formula	space group	functional	V/N [Å³/atom]
Pd4P	Pm	DFT-r2SCAN	14.8
ytterbium yttrium iodide YbYI₅	R3m	r2SCAN+rVV10	42.3
TiMn₂Rh intermetallic	P4/nmm	DFT-r2SCAN	14.8
calcium palladium nitride CaPdN	P4₂/mmc	DFT-r2SCAN	16.6
Ir3Si4	Pnma	DFT-r2SCAN	14.5
copper gallium aluminum oxide CuGaAl₂O₅	Pmn2₁	DFT-r2SCAN	9.9
indium carbide In₂C	I4/mmm	DFT-r2SCAN	23.2
manganese niobium telluride MnNb₄Te₄	Ibam	r2SCAN+rVV10	26.4